## orthorhombic In$_{3}$AlSbP$_{2}$As (Ima2, #46), (001) in-plane biaxial strain of +1%
CHGNet 0.3.0 (machine-learned potential) results
atomic volume: 27.4 A^3/atom

## tetragonal HfPt$_{2}$ (I4/mmm, #139)
rVV10 results
density of states N(E) averaged over approximately E$_{F}$ ± 0.2 eV: 0.559 states/eV per atom
mean Fermi velocity ⟨v$_{F}$⟩: 4.193 10⁵ m/s

## trigonal ordered Sn$_{0.375}$Ge$_{0.3125}$Si$_{0.3125}$ (P3m1, #156), (0001) in-plane biaxial strain of -1%
PBEsol results
energy relative to the unstrained structure: 2.600 meV atom⁻¹
direction-averaged in-plane stress σ$_{ip}$ (positive for tension): -1.496 GPa

## tetragonal Fe$_{4}$NiGa$_{5}$ (P4/mmm, #123)
rev-vdW-DF2 results
density of states N(E) averaged over approximately E$_{F}$ ± 0.2 eV: 0.972 states/eV per atom
spin polarization around the Fermi energy: -57.74 %
largest local spin magnetic moment μ$_{spin}$: 0.771 Bohr magnetons